Computed values

Compound & Symmetry & Functional & Cell volume per atom [Å^3/atom] \\
\hline
Al₆SbP₂As₃ & #157 & GGA-PBEsol & 23.0 \\